Calculated properties

Crystal & Space group & Case & Functional & Remark & Result \\
\hline
V3S4 (vanadium sulfide) & C2/m, #12 & (010) surface plane, t_film = 6.4 Å & r²SCAN & not the ground state & net magnetic moment μ 1.00 Bohr magnetons per atom \\
NaLiCuAs & Ama2 & - & PET-MAD-S 1.6 (machine-learned potential) & - & mean atomic volume 18.4 Å³ per atom \\
Rb2MgZnF6 (rubidium magnesium zinc fluoride) & P4/mmm, #123 & point defect Mg_i[0], simulation box of 30 atoms & r²SCAN & - & largest displacement of a host atom 3.976 Å \\
Ba4Hg2AsP3 & P1, #1 & - & GGA-PBEsol & - & E_f -0.88 eV per atom \\